Computed values

r²SCAN run on F-43m BP with [Mg_B] = 2.7×10²¹ cm⁻³ (6.25% of B sites), periodic charge-neutral doping, pristine r2SCAN lattice constants (remark: not checked against measurements) finished: Δ(EV − EF) due to SOC for the undoped host with rigid bands at the same hole concentration p = 0.014 eV
r2SCAN on r2SCAN+rVV10 geometries run on 2H-WS2 (space group P63/mmc) with Cl replacing 2.08% of the S atoms (7.7×10²⁰ cm⁻³), bulk layered crystal, periodic neutral dopants, undoped r2SCAN+rVV10 lattice, site symmetry 3m (remark: not checked against measurements; another form is close in energy, and other methods may prefer it) finished: (EF − E_CBM)_SOC − (EF − E_CBM)_noSOC for the rigid-band pristine host with the same number of electrons = -0.007 eV
r²SCAN run on ZnSe (F-43m) with Li replacing 1.56% of the Zn atoms (3.4×10²⁰ cm⁻³), periodic charge-neutral doping, pristine r2SCAN lattice constants (remark: not checked against measurements) finished: Δ(EV − EF) due to SOC for the undoped host with rigid bands at the same hole concentration p = 0.066 eV